reaction TiCpCl3(g) + Si3H8(g) → TiSi2(s) + CpH(g) + SiCl2(g) + 3 H2(g) + HCl(g); ωB97M(2) with measured sublimation enthalpies and rev-vdW-DF2's formation energy of the solid (remark: the same calculation in ωB97M-V missed its lab check); reaction enthalpy at 298 K 2.05 eV
reaction Ni(iPr-dad)2(g) + 42/5 chd(g) → Ni(s) + 42/5 C6H6(g) + 6 C2H4(g) + 4 HCN(g) + 52/5 H2(g), chd: 1,3-cyclohexadiene, iPr-dad: 1,4-diisopropyl-1,4-diazabutadiene; ωB97M(2) with measured sublimation enthalpies (remark: the same calculation in ωB97M-V missed its lab check); reaction enthalpy at 298 K 7.00 eV